First-principles data

RhNiAl2 (P4/mmm, no. 123), (110) surface plane, 4.2 Å thick film; LDA; calculated band gap 0.00 eV
Sb2S3 (R-3m, no. 166), As_S center (6-fold site), (0001)-oriented, in-plane biaxial strain of -0.5%, 1 of 21 sites doped; MACE-MPA-0+D3(BJ) (machine-learned potential); ΔE_sub 1.10 eV
Zn2GeS4 (I-42m), (101) surface, 4.7 Å film; HSE06@PBE; calculated smallest valence-to-conduction band gap at the same k-point 4.084 eV
NiAl (P213), (001) surface, 9.3 Å film; PBE; surface energy per unit area 1.77 J m⁻²
Pt2Si (I4/mmm), (100) surface, 9.8 Å film; PBEsol; surface energy per unit area 1.83 J m⁻²
S-phase MgCuAl2, (001) surface plane, 14.1 Å thick film; r2SCAN (remark: doubtful: it includes the strain energy of another functional's geometry); surface energy per unit area 1.54 J m⁻²
Ga3PAs2 (Imm2, no. 44), (100) surface plane, 6.0 Å thick film; PBE+D3 (remark: doubtful: it includes the strain energy of another functional's geometry); surface energy per unit area 0.85 J m⁻²
Bi2Te3 (R-3m, no. 166), sheet, 1-layer; PBE; electron affinity χ 4.19 eV; vs experiment: Bi2Te3 (R-3m): electron affinity = 5.2 eV